Calculated properties

At the PBEsol on HSE06 geometries level, the F$_{\mathrm{O}}$–Ti$_{\mathrm{Hf}}$ pair in monoclinic HfO$_2$ (charge 0, spin 1/2, on the O site with 3 Hf at a mean 2.08 Å, about C1 symmetry, nucleus: Hf with 7 O at 2.05 to 2.26 Å, 3.57 Å from the atom with the most spin) (remark: hardly checked against measurements for such a metal; the isotropic part lacks core polarization) shows an A$_{iso}$(¹⁷⁷Hf) of 3.56 MHz and a ¹⁷⁷Hf dipolar HFC A$_{dip}$ (A∥ = A$_{iso}$ + 2A_dip) of 0.12 MHz. According to rev-vdW-DF2//r2SCAN+rVV10, the etch step (*Ge)2(*GeH)Ge• + SF4(g) → (*Ge)2(*GeH)GeF + SF3(g) (the dangling bond taking F from SF4) on Ge(100)-(2×1), with one H on each dimer atom (1.28 nm² cell) (remark: not checked against measurements; a structure isn't fully relaxed) has a reaction energy from separated reactants to separated products of -0.75 eV and an E$_{des}$ of the gaseous product of 0.56 eV. At the PBEsol level, the band of the Si-O stretch of OH bonded to Si (2 modes per cell) at the reacting site before the step O-Ru(C5H5)* + H2O → O-Ru(OH)* + CpH (earlier: RuCp2 binds at O-H and loses Cp as CpH) on α-cristobalite SiO2(101) with 4.9 single silanols per nm² (1.6 nm² cell) shows an average length of the stretching bonds of 1.637 angstrom. According to PBEsol ΔSCF on r2SCAN+rVV10 geometries, an O atom (in O2; bonded to O, and to Ga of the surface; accepting an H bond from O; one of 2 alike) of reacted H2O2 (split into O2 (on Ga) and 2 × H (on O)) on β-Ga$_2$O$_3$ (010) surface without adsorbates (0.73 nm⁻² coverage) (remark: not checked against measurements; the surface is metastable, as it has a lower form; other products may be lower; less sure, as electrons probably drifted into a level that the hole pulls down) has an O 1s core-level shift with respect to O bound to H and another O in gaseous H$_2$O$_2$ of -3.23 eV.